{"formula": "ScRhCuAu", "sg": "Pmmm", "xc": "DFT-HSE06", "remark": "doubtful: it includes the strain energy of another functional's geometry", "enthalpy of formation [eV per atom]": -0.72}
{"formula": "orthorhombic Zr₂ScN₃", "sg": "Immm", "xc": "DFT-r2SCAN", "enthalpy of formation [eV per atom]": -2.06}
{"formula": "Al4Pb", "sg": "I4/m", "xc": "RPA@r2SCAN", "enthalpy of formation [eV per atom]": 0.20}
{"formula": "monoclinic ZnMg₄S₂TeSe₂", "sg": "Cm", "xc": "MACE-MPA-0 (machine-learned potential)", "enthalpy of formation [eV per atom]": -1.10}
{"formula": "tetragonal Sn₃Ta₄Sc₄Ge", "sg": "I4mm", "xc": "vdW-DF3-opt1", "enthalpy of formation [eV per atom]": -0.45}
{"formula": "tetragonal Ga₂ZnLa₃", "sg": "P4/mmm", "xc": "DFT-HSE06", "enthalpy of formation [eV per atom]": -0.54}
{"formula": "BaBiSe3", "sg": "Imma", "xc": "DFT-PBEsol", "enthalpy of formation [eV per atom]": -0.86}
{"formula": "tetragonal Pd₄VTa₃", "sg": "I4mm", "xc": "DFT-PBEsol", "enthalpy of formation [eV per atom]": -0.31}
{"formula": "rhombohedral HgRuSrH₆", "sg": "R3m", "xc": "DFT-HSE06", "enthalpy of formation [eV per atom]": -0.27}
{"formula": "monoclinic SnSr₂S₄", "sg": "P2₁/m", "xc": "PET-MAD-S 1.6 (machine-learned potential)", "enthalpy of formation [eV per atom]": -1.63}
{"formula": "tetragonal CaSrS₆", "sg": "P4̄", "xc": "DFT (LDA)", "enthalpy of formation [eV per atom]": -1.20}
{"formula": "rhombohedral Al₂GaB₂As₅", "sg": "R3m", "xc": "PET-OMat-S (machine-learned potential)", "enthalpy of formation [eV per atom]": -0.07}
{"formula": "cubic PdCa₃Ba", "sg": "Pm3̄m", "xc": "DFT-r2SCAN", "enthalpy of formation [eV per atom]": -0.31}
{"formula": "NaGeCl3", "sg": "R3c", "xc": "mBEEF", "enthalpy of formation [eV per atom]": -1.39}
{"formula": "monoclinic Sn₃Ge₂Pb₇", "sg": "Cm", "xc": "DFT-PBEsol", "enthalpy of formation [eV per atom]": 0.25}
{"formula": "Sn3CSi6", "sg": "Cm", "xc": "PET-OMAD-S (machine-learned potential)", "enthalpy of formation [eV per atom]": 0.23}